DFT results

r2SCAN run on a-InGaZnO₄, Ga atom (bonded to 4 O; 3.73 Å from the defect) at an O vacancy holding one H (charge +1; as H on metal; the missing O was bonded to 3 In and 1 Zn; nearest metals Zn at 1.8 Å, In at 2.2 Å, In at 2.3 Å, In at 2.5 Å and Zn at 3.0 Å) (remark: such values missed their lab check; a learned potential made the glass) finished: C_Q(⁷¹Ga) = 11.7 MHz, electric field gradient asymmetry parameter = 0.40